DFT results

r²SCAN+rVV10 predicts that a (0001) slab of Al0.67Sc0.33N in the wurtzite structure between the SrO faces of shorted SrNbO3(001) electrodes (8 cation planes thick, ordered alloy with zigzag chains of the rarer cation, cubic perovskite SrNbO3 strained to fit the film, abrupt single-domain model, planes counted from the interface that the polarization points away from) (remark: not checked against measurements; an electrode reconstructed) has a density of states at the Fermi level in cation plane 7 of 0.11 per eV per cation and a density of states at the Fermi level in cation plane 8 of 0.11 per eV per cation.
HSE06 on r²SCAN geometries gives an O atom (neighbours Ga at 1.85 Å (which has 3 O), Ga at 1.86 Å (4 O), Zn at 1.99 Å (4 O); 2.88 Å from the defect) at an O vacancy (charge +1; the missing O was bonded to 1 In, 2 Ga and 1 Zn; nearest metals Ga at 1.8 Å, In at 2.4 Å, Ga at 2.4 Å, Zn at 2.4 Å and Ga at 3.5 Å) in amorphous In-Ga-Zn oxide (In:Ga:Zn = 1:2:1) (remark: a learned potential made the glass; this form is never the stable one in HSE06) a net s spin on the atom (in its PAW sphere) of 0.006 electrons and a net p spin on the atom (in its PAW sphere) of 0.063 electrons.
harmonic transition-state theory on RPBE//rev-vdW-DF2 predicts that SiCl2N(CH3)2* dissociation to N(CH3)2* + SiCl2* on Si-terminated WSi2(112) (tetragonal phase) has a log10 of the forward rate constant in s⁻¹ (200 °C) of 11.7, a log10 of the forward rate constant in s⁻¹ (300 °C) of 12.0, a log10 of the forward rate constant in s⁻¹ (400 °C) of 12.1 and a log10 of the backward rate constant in s⁻¹ (300 °C, per site at unit coverages) of 7.8.
r²SCAN+rVV10 gives a 3-atom Mg cluster on bare α-Al2O3(0001) (lowest flat-lying form) a shortest Mg-Mg distance within the cluster of 3.12 Å, a shortest distance to a surface O atom of 2.03 Å, a net Bader charge on the cluster of 4.15 e, a net Hirshfeld spin moment on the cluster of 0.0 μB and an adhesion energy against the free cluster frozen in this shape (positive if bound) of 5.26 eV.
optB88-vdW//rev-vdW-DF2 predicts that the reaction Ti(CH3CH(CH3)O)3(NH3)* → Ti(CH3CH(CH3)O)3* + NH3* on N/Ti-terminated TiN(100) (remark: the same calculation in rev-vdW-DF2 missed its lab check; the saddle is mainly another motion than the bond's breaking) has an activation barrier from the adsorbed reactant of 0.28 eV.
PBE0-D3(BJ) on r²SCAN+rVV10 geometries predicts that one He atom in P2O5-SiO2 glass with an atomic ratio Si:P of 8:1 (model composition Si32P4O74) (lowest-energy site in one cell, centered 3.26 Å from the nearest atom of the pristine glass, shortest contact He–O 3.26 Å) (remark: not checked against measurements; the glass is a bond-switching model) has a solution energy (from the free gas, negative if bound) of -0.05 eV.
r²SCAN + transition-state theory gives interstitial H in amorphous In-Ga-Zn oxide (In:Ga:Zn = 3:1:1) (168-atom sample no. 3) (remark: a learned potential made the glass; the activation energy is too high, to judge by measurements; corrected for the glass's own relaxation) a log10 of the defect's diffusivity in cm²/s (charge +1, at 100 °C) of -16.8, a log10 of the defect's diffusivity in cm²/s (charge +1, at 200 °C) of -13.6, a log10 of the defect's diffusivity in cm²/s (charge +1, at 300 °C) of -11.5 and a log10 of the defect's diffusivity in cm²/s (charge +1, at 400 °C) of -10.0.
r²SCAN+rVV10 gives the band of the antisymmetric deformation of CH3 bonded to Si (4 modes per cell) at the reacting site after the step N-H* + SiMe2(NMe2)2 → N-SiMe2(NMe2)* + HNMe2 on β-Si3N4(0001) with 6.0 NH2/nm² and 6.0 NH/nm² (cell area 1.5 nm²) (remark: such values missed their lab check in r2SCAN+rVV10; the product may have lower forms) a harmonic wavenumber of the band's lowest mode of 1439 cm-1 and a harmonic wavenumber of the band's highest mode of 1464 cm-1.